First-principles data

Compound, Theory, Remark, PKa at 25 °C
[Co(OH)3(H2O)3] = [Co(OH)4(H2O)2]⁻ + H⁺ in aqueous solution, ωB97M-V/SMD//B3LYP-D4 with 12 explicit outer waters plus a DLPNO-CCSD(T) correction found without them, the same calculation in ωB97M-V/SMD missed its lab check; the method's mean absolute error on like measurements is 1.9 log units; a large T1 diagnostic, 11.6
aqueous-phase conversion of [CoF2(H2O)4]⁺ to [CoF2(OH)(H2O)3] with release of H⁺, PBE0-D3(BJ)/SMD//B3LYP-D4 with no outer waters and a literature proton hydration energy, "the same calculation in ωB97M-V/SMD missed its lab check; the method's mean absolute error on like measurements is 4.1 log units; a closed shell was kept, though an open one is lower", 3.8